YCoF6 (C2) / r²SCAN+U / AFM–PM transition temperature TN 3.5 K / MFA critical temperature Tc 4.8 K / ΘCW -5.5 K / magnon bandwidth 0.71 meV / largest spin-wave velocity 0.58 km s⁻¹ / spin-wave velocity along the slowest direction 0.08 km s⁻¹
YAgTe2 (Amm2, No. 38) / r²SCAN+rVV10 / EF-referenced center of mass of the occupied Te 5p partial DOS -2.79 eV